InGaZnO4 (P2/m), aluminum substituting for zinc neighboring magnesium substituting for zinc, row-ordered Ga/Zn, charge state +1
functional: r²SCAN
remark: such values missed their lab check
ΔE_B(O 1s) w.r.t. perfect bulk (initial-state approx., 1 atom, 3.3 Å from defect center): 0.37 eV
initial-state ΔE_B(O 1s), defective minus perfect crystal, for a single atom 3.5 Å from the defect centre (lower signed value of 2 site types there): 0.02 eV
initial-state O 1s core-level shift (CLS, binding-energy scale) from pristine bulk for one atom in the shell 3.5 Å from the defect center, higher in value of the shell's 2 site classes: 0.51 eV
ΔE_B(O 1s) w.r.t. perfect bulk (initial-state approx., 1 atom, 4.8 Å from defect center): 0.48 eV

cubic ZnSe, tungsten interstitial
functional: r2SCAN with HSE06 band edges
remark: a lower state may be missing; spin-orbit coupling matters here, and is left out; less sure for a partly filled d or f shell; the host's gap may be too narrow
trap level E_t − E_v (2+/1+): 1.44 eV
trap depth E_c − E_t (2+/1+): 0.98 eV
trap level E_t − E_v (1+/0): 2.17 eV
trap depth E_c − E_t (1+/0): 0.26 eV

gaseous ZrH2F2, name: difluorodihydridozirconium
functional: binary-encounter-Bethe (BEB) theory on Hartree-Fock orbitals with an ωB97M-V threshold
remark: not checked against measurements; Hartree-Fock's electronic state may differ from DFT's
Maxwellian electron-impact ionization rate coefficient at T_e = 2 eV: 9.2e-17 m³/s
Maxwellian electron-impact ionization rate coefficient at T_e = 3 eV: 9e-16 m³/s
Maxwellian electron-impact ionization rate coefficient at T_e = 5 eV: 6.7e-15 m³/s
Maxwellian electron-impact ionization rate coefficient at T_e = 10 eV: 3.9e-14 m³/s

monoclinic HfO2, sulfur substituting for oxygen neighboring a fluorine interstitial, charge -1, on the O site with 3 Hf at 2.04 to 2.14 Å, atom: S with 4 Hf at 2.41 to 2.73 Å, 1 F at 2.61 Å and 9 O at 2.61 to 3.06 Å, part of the defect
functional: r²SCAN
S Bader charge q (ground state): -1.10 e

sulfur on the Si sublattice at the Σ11 (113)[1-10] symmetric tilt grain boundary in fluorite CoSi2, with 1.07 solute atoms per square nanometre
functional: r2SCAN + Landauer transport
remark: this method missed its lab check on pure metals' clean boundaries; may not be converged
segregation-induced change in GB specific resistance: 0.36 fΩ m²
RA product: 2.34 fΩ m²
mean electron reflection probability: 65.2 %
ballistic Landauer conductance per unit area: 0.2786 ×10¹⁵ S/m²

Si dangling bond back-bonded to two Si and one O near the interface of the HfO2/SiO2/Si(001) stack, 0.5 Å into the Si from interface 4, the lower (001) face of Si against SiO2, total charge 0, reaction: Si-H + NH3 → Si-NH2 + H2
functional: HISS
remark: one path at one site in one model; the molecule starts bonded to another atom; the products have a lower arrangement; not checked against measurements
energy of the final state relative to the initial state: 1.71 eV

the aqueous cleavage of the Si-O bond of Si(OH)3-OSi(OH)3 (a cluster model of SiO2) by H3PO4, 3 further explicit waters, etchant at 1 mol/L, associative path
functional: ωB97M-V/SMD//B3LYP-D4
remark: this method missed its lab check
Gibbs free energy barrier at 25 °C (largest rise from the reactants or any preceding minimum): 74.7 kJ/mol
lg(k/s⁻¹) per bond from Eyring theory at 25 °C and c(etchant) = 1 mol/L: -0.3
log k_2 (Eyring, per bond, k_2 in M⁻¹ s⁻¹, 25 °C, infinite dilution): -0.3

Ca-doped polar orthorhombic HfO2 (Pca2₁) with Ca on 3.12% of cation sites and charge-compensating vacancies on 1.56% of O sites, Hf31CaO63 SQS (one configuration), (001) film strained biaxially by -3%, collective polarization reversal with role reversal of polar and spacer layers
functional: r²SCAN
remark: the same calculation in r2SCAN+rVV10 missed its lab check; real films switch at far lower fields
intrinsic coercive field for forward switching, from the steepest slope of the energy path: 16.0 MV/cm
intrinsic E_c from the steepest slope of the path (backward): 15.4 MV/cm

beta-Si3N4, palladium substituting for silicon, spin state with total moment 1 μB for defect charge +1 and 2 μB for defect charge 0
functional: HSE
remark: the spin is unsure; such barriers missed their lab check, and real ones can be far lower
height of the crossing point above the initial-state minimum in the configuration coordinate diagram, hole capture at q = 0: 0.02 eV
Marcus barrier for hole capture in charge state 0: 0.02 eV

organosilicate glass (SiCOH) with two methyl groups to three Si (modelled as Si27C18O45H54), reaction Si-O + H2O → Si-OH + H-O of one molecule with one Si-O bond, lowest found in a search over such bonds
functional: r2SCAN+rVV10
remark: this method missed its lab check on reaction energies; the glass is a bond-switching model
reaction energy relative to the gas-phase molecule and the pristine glass (negative = exothermic): -0.49 eV

NH3* + Cl* → NH2* + HCl* on Ru/Si-terminated CsCl-type RuSi(110)
functional: optB88-vdW//rev-vdW-DF2
remark: not checked against measurements
reaction energy for separately adsorbed reactants and products: 1.14 eV

SiO2(101) (α-cristobalite, single SiOH: 4.9 nm⁻²), C atom (in C12H15HfO; bonded to H, 2 C and Hf; one of 8 alike) of the adsorbed product of the step O-Hf(MeCp)2(OMe)* + H2O → O-Hf(MeCp)2(OH)* + MeOH (earlier: Hf(MeCp)2Me(OMe) binds at O-H and loses Me as CH4), adsorbate coverage of 0.61 per nm²
functional: HSE06 ΔSCF on r2SCAN+rVV10 geometries
remark: not checked against measurements; the product may have lower forms
core-level C 1s binding-energy shift (relative to C bonded to H, 2 C and Hf in gaseous Hf(MeCp)2Me(OMe), 1.42, 1.42 and 2.50 Å from its heavy neighbours): 0.48 eV

wurtzite ZnO with Al on 12.5% of the cation sites and compensating vacancies on 6.25% of the cation sites, stress-free, one quasi-random Zn39Al6O48 cell, single domain
functional: DFT-LDA
remark: not checked against measurements
stiffness coefficient C11: 194 GPa
stiffness coefficient C12: 114 GPa
stiffness coefficient C13: 100 GPa
stiffness coefficient C33: 198 GPa
stiffness coefficient C44: 38 GPa

surface reaction Si(CH3)2(OC(CH3)(CHC(CH3)(O)))(ads) → acac(ads) + Si(CH3)2(ads) on Mo(110), acac: acetylacetonate
functional: harmonic transition-state theory on r2SCAN+rVV10//rev-vdW-DF2
remark: the same calculation in rev-vdW-DF2 missed its lab check on barriers
log10 of the forward rate coefficient in s⁻¹ at 200 °C: 11.6
log10 of the forward rate coefficient in s⁻¹ at 300 °C: 11.9
log10 of the forward rate coefficient in s⁻¹ at 400 °C: 12.0
300 °C reverse rate constant per site at unit coverages, log10(k/s⁻¹): 7.9

amorphous gallium zinc oxide with an atomic Ga:Zn ratio of 1:1, O atom (neighbours Ga at 1.81 Å (which has 4 O), Ga at 1.85 Å (3 O), Ga at 1.92 Å (5 O); 3.21 Å from the defect) at an O vacancy (charge +1; the missing O was bonded to 2 Ga and 2 Zn; nearest metals Ga at 1.7 Å, Zn at 2.0 Å, Ga at 2.5 Å, Zn at 2.7 Å and Zn at 2.9 Å)
functional: r²SCAN
remark: a learned potential made the glass; this form is never the stable one in HSE06
l = 0 component of the spin population in the atom's PAW augmentation sphere: 0.003 electrons
p-projected spin density integrated over the atomic PAW sphere: 0.044 electrons

clean (100) surface of TiN, reaction APTES → Si(OEt)2(C3H8N)* + OEt* (APTES = (3-aminopropyl)triethoxysilane), surface cell area 1.16 nm², p = 10 Pa
functional: transition-state theory on rev-vdW-DF2//r2SCAN+rVV10
remark: this method missed its lab check on sticking probabilities; crowded by its periodic images; the product is barely a minimum
log k_b (base 10, backward reaction, s⁻¹) at 250 °C: 12.0